{"formula": "LaSb3S6", "sg": "P21/m", "xc": "r2SCAN+rVV10", "5d orbital population per La atom (occupied states)": 1.8, "4f orbital population per La atom (occupied states)": 0.2, "occupied La 4f band centre relative to the VBM [eV]": -1.73, "5s orbital population per Sb atom (occupied states)": 1.9, "occupied Sb 5s band centre relative to the VBM [eV]": -8.24, "5p orbital population per Sb atom (occupied states)": 2.4}